| formula | space group | functional | VBM-referenced Fermi energy at the hole-doping limit [eV] | CBM energy minus n-type Fermi-level pinning energy [eV] |
|---|---|---|---|---|
| CsMgI3 | P63/mmc | the study of doping limits (r2SCAN+rVV10, against HSE06's band edges) | -0.04 | 0.70 |